When Ba8CuSi16 in Pm is calculated with r2SCAN meta-GGA, the shortest Cu–Si distance is 2.22 Å, the nearest-neighbour spacing d(Si–Si) is 2.36 Å, the shortest Ba–Cu distance is 3.09 Å and the shortest Ba–Si distance is 3.32 Å. When ZnNaKH4 in #11 is calculated with r2SCAN meta-GGA, the shortest Zn–H distance is 1.62 Å, the shortest Na–H distance is 2.42 Å and the shortest K–H distance is 2.65 Å. When Cs2GeI4 in #139 is calculated with r2SCAN+rVV10, the shortest Ge–I distance is 2.91 Å and the shortest Cs–I distance is 3.79 Å. When TaSnS4 in #12 is calculated with r2SCAN+rVV10, the shortest Ta–S distance is 2.45 Å and the shortest Sn–S distance is 2.59 Å. When Bi4La5As in #139 is calculated with r2SCAN+rVV10, the shortest La–As distance is 3.09 Å and the shortest La–Bi distance is 3.24 Å. When C7H4Cl2N4 in P21/c is calculated with r2SCAN+rVV10, the shortest C–H distance is 1.08 Å, the nearest-neighbour spacing d(N–N) is 1.29 Å, the shortest C–N distance is 1.31 Å, the nearest-neighbour spacing d(C–C) is 1.39 Å and the shortest C–Cl distance is 1.72 Å. We ran r2SCAN+rVV10 on C17H15ClO2 in #4 and found that its shortest C–H distance is 1.08 Å, its shortest C–O distance is 1.23 Å, its nearest-neighbour spacing d(C–C) is 1.35 Å and its shortest C–Cl distance is 1.74 Å. When Al24Pt9Er4 in #2 is calculated with r2SCAN meta-GGA, the shortest Pt–Al distance is 2.49 Å and the shortest Er–Al distance is 3.05 Å. When NpLaRb2Te4 in #10 is calculated with r2SCAN+rVV10, the shortest Np–Te distance is 3.19 Å, the shortest La–Te distance is 3.23 Å and the shortest Rb–Te distance is 3.63 Å. We ran r2SCAN+U on MnCoMg30O32 in #123 and found that its shortest Mg–O distance is 2.05 Å, its shortest Co–O distance is 2.07 Å and its shortest Mn–O distance is 2.14 Å. We ran r2SCAN meta-GGA on Cu6PtPd5 in #65 and found that its shortest Pd–Cu distance is 2.58 Å and its shortest Pt–Cu distance is 2.58 Å. When HfMn6Al6 in Imm2 is calculated with r2SCAN meta-GGA, the nearest-neighbour spacing d(Mn–Mn) is 2.48 Å, the shortest Mn–Al distance is 2.57 Å and the shortest Hf–Al distance is 2.93 Å.